{"formula": "Ta2AlC", "sg": "P6_3/mmc", "case": "vacancy-mediated germanium diffusion, Al-site substitutional–vacancy pair, vacancy also on the Al site", "xc": "r2SCAN", "magnetic moment of the germanium atom in the minimum-energy configuration [μ_B]": 0, "relaxation volume in the lowest-energy state [Å^3]": -2.8, "nearest germanium-tantalum separation in the lowest-energy state [Å]": 2.74, "nearest germanium-aluminum separation in the lowest-energy state [Å]": 3.01}
{"formula": "dissociation of adsorbed CH3CH2I into adsorbed CH2CH2I and H on N(CH3)2-precovered Mo(110) (4.5 N(CH3)2 per nm²)", "case": "in-plane cell area 1.12 nm²", "xc": "harmonic transition-state theory on rev-vdW-DF2", "remark": "this method missed its lab check on clean surfaces' barriers; the program warned about an electronic state; the layer rearranges into a higher form than its reference, and a lower one may exist; a lower path, on which other bonds change too, may exist; may be too fast, as any rise to the separated fragments isn't counted; a reactant or product has no intact minimum", "base-10 logarithm of the forward reaction rate constant in s⁻¹ at 200 °C": 2.7, "base-10 logarithm of the forward reaction rate constant in s⁻¹ at 300 °C": 4.4, "base-10 logarithm of the forward reaction rate constant in s⁻¹ at 400 °C": 5.6}